Task: estimate the DFT (LDA) result for the (110) facet of rutile tin dioxide (6.7 Å film) (remark: doubtful: it includes the strain energy of another functional's geometry).
Answer: surface energy 1.31 J/m^2

Q: What does RPBE give for InAlO₃ (space group #161)?
A: The hole eff. mass (directional harmonic avg.) is 2.687 m_e.

Q: What does LAK give for the (001) facet of Cu₂GaAlO₄ (space group #58) (4.4 Å film)?
A: The VBM depth below vacuum is 4.68 eV.

Q: What does DFT (LDA) give for Y₂TaSbO₈ (space group #3) (remark: doubtful: it includes the strain energy of another functional's geometry)?
A: The energy relative to the composition-weighted average of YTaO₄ and YSbO₄ in their P2/c forms is -1.161 meV atom⁻¹.

Task: estimate the PBE+U result for vanadium incorporated on the Ti sublattice in titanium orthosilicate (space group #109) (25% V).
Answer: total spin moment per cell 1 μ_B and maximum site-projected spin moment 1.035 μ_B

Task: estimate the DFT (LDA) result for a sheet of CuPbO2 (space group P4mm) (2 layers).
Answer: calculated energy band gap 0.00 eV

Task: estimate the DFT-r2SCAN result for Ga_Al in Ti₄AlC₂As (space group #187) (1 in 4).
Answer: lattice parameter a 3.126 Å, unit cell dimension c 12.85 Å, ⟨d_NN⟩ (dopant site, 12-fold coordination) 2.998 Å and change in average atomic volume -0.195 %

Q: What does DFT-PBE give for ZnAl6SiN8 (space group Pm)?
A: The lattice parameter a is 5.024 Å, the cell length b is 6.296 Å and the unit cell dimension c is 5.386 Å.